Simulation summary

Formula	Space group	Case	Functional	Strain-induced change in total energy [meV atom⁻¹]	Tension-positive uniaxial stress [GPa]
ordered CdSe0.5Te0.5	P3m1, no. 156	-2% uniaxial strain along [1-100]	PBEsol	1.641	-0.790